DFT results

r2SCAN predicts that a fluorine interstitial defect in Mo1 Pt3 Si4 [Pnma, orthorhombic] has a binding energy of one added F atom of -0.12 eV, a volume that one added F atom takes up of 15.2 Å³ and a change of the cell's net moment with one F atom added of 0.00 μB.